At the DFT (r2SCAN) level, As substituting for Ge (next to 2 Si and 2 Sn) in SnSi2Ge3 (space group I-4m2) (under +1% of biaxial strain in the (001) plane, 1 in 15) shows a calculated widest gap near the Fermi level of 0.355 eV and a calculated gap between filled and empty levels of 0.000 eV.
According to DFT (r2SCAN), a thallium substitutional on mercury (Tl_Hg) in ordered Mg0.5Hg0.5S (space group R3m) (biaxial ε∥ = +1.5% in (0001) ({111} in cubic indices), 1/7 substitution) (remark: doubtful) has a calculated widest gap near the Fermi level of 0.804 eV.
According to HSE06@PBE, ordered CsCl0.5Br0.5 (space group P4/mmm) has a calculated widest gap near the Fermi level of 5.784 eV and a calculated gap between filled and empty levels of 5.784 eV.
According to mBJ, a neutral Cd vacancy in NaCdSb (space group Pnma) (24-atom cell) has a calculated widest gap near the Fermi level of 0.777 eV and a calculated gap between filled and empty levels of 0.000 eV.
At the DFT-PBEsol level, a neutral Nb vacancy (site 1 of 2) in CaZrNb2O8 (space group C2) (24-atom cell) shows a calculated widest gap near the Fermi level of 2.113 eV and a calculated gap between filled and empty levels of 0.000 eV.
At the DFT (LDA) level, a magnesium substitutional on aluminum (Mg_Al) (next to 3 As and 1 P) in ordered AlP0.5As0.5 (space group R3m) (site fraction 1/14) shows a calculated widest gap near the Fermi level of 1.280 eV and a calculated gap between filled and empty levels of 0.000 eV.
At the revPBE level, Cd3SeTe2 (space group P3m1) shows a calculated widest gap near the Fermi level of 0.357 eV and a calculated gap between filled and empty levels of 0.357 eV.
According to LAK, a neutral vacant oxygen site (Va_O) (next to 6 Mg) in Mg2ZnO3 (space group P-3m1) (biaxial ε∥ = +1.2% in (0001) ({111} in cubic indices), 24 atoms/cell) (remark: doubtful) has a calculated widest gap near the Fermi level of 2.059 eV.